monoclinic Fr2Au2Tl (space group C2/c) by r2SCAN -> Drude plasma frequency 1.69 eV, rms electron group velocity at E_F 3.62 ×10⁵ m/s, electrical resistivity times electron MFP 66.3 ×10⁻¹⁶ Ω m², minimum unscreened plasma frequency 1.52 eV, plasma frequency along the direction where it is highest 1.94 eV, resistivity × MFP along the best axis 50.6 ×10⁻¹⁶ Ω m²